{"compound": "Cu in place of one Ru atom 2.3 Å below the Ru(10-11) surface", "method": "rev-vdW-DF2", "Δz of Cu from the topmost clean-surface atoms (positive outward) [Å]": -2.35, "distance of Cu from the ideal lattice position [Å]": 0.07, "distance from the copper atom to its nearest ruthenium neighbor [Å]": 2.60, "partial charge on Cu from Bader analysis [e]": 0.10, "maximum displacement of the host atoms [Å]": 0.04}